{"compound": "β-Ga2O3 (010) surface without adsorbates", "system": "surface Ga atom (bonded to 3 O, and to O of the adsorbate; 0.2 Å below the adsorbate-free surface's top heavy atom) beside reacted MoO2Cl2 (split into ClMoO2 (on Ga and O) and Cl (on Ga)), areal coverage of 0.73 per square nanometer", "method": "PBEsol ΔSCF on r2SCAN+rVV10 geometries", "remark": "its lab check passed, but had no case like this; the surface is metastable, as it has a lower form; its calibration, in a metal, may not carry over; other products may be lower", "core-level Ga 2p3/2 binding energy (from the vacuum level of the adsorbate-free surface, calibrated to one measured line) [eV]": 1122.80}
{"compound": "clean (10-10)-oriented GaN surface", "system": "surface Ga atom (bonded to 3 N, and to O of the adsorbate; level with the adsorbate-free surface's top heavy atom) beside intact adsorbed HCOOH, areal coverage of 1.01 per square nanometer", "method": "PBEsol ΔSCF on r2SCAN+rVV10 geometries", "remark": "its lab check passed, but had no case like this; its calibration, in a metal, may not carry over; at best metastable, as a reacted form is lower", "core-level Ga 2p3/2 binding energy (from the vacuum level of the adsorbate-free surface, calibrated to one measured line) [eV]": 1121.84}